Computed values

Cu9In2Ge (space group P4/mmm), under biaxial strain of +1% in the (110) plane | PET-OMAD-S (machine-learned potential) | energy relative to the unstrained cell 1.497 meV/atom | mean in-plane stress, positive in tension 1.793 GPa
Co3Ru (space group P-6m2) | r2SCAN | density of states within about 0.2 eV of the Fermi level 0.943 states/eV per atom | mean Fermi velocity 3.344 10⁵ m/s | spin polarisation near the Fermi level -21.88 % | largest spin moment on one atom 1.935 μB